## 3-atom Cu cluster on TiN(111), with a full layer of O in the places of the next N, and H on one O in three, unreacted on the surface
PBEsol results
remark: the same calculation in r2SCAN+rVV10 missed its lab check; an idealized termination
energy of the heaped or upright form less the flat-lying form: -0.89 eV